First-principles data

Compound; Symmetry; Case; Theory; Typical Ti–Ti nearest-neighbor distance [Å]; Typical distance d(Ti–Si) to the closest Si atom [Å]; Typical Si–Si nearest-neighbor distance [Å]
TiSi2 (titanium silicide); Fddd, No. 70; randomly distributed Si vacancies, Si-site fraction 4%, overall site fraction 2.9/100; GGA-PBEsol; 3.16; 2.53; 2.51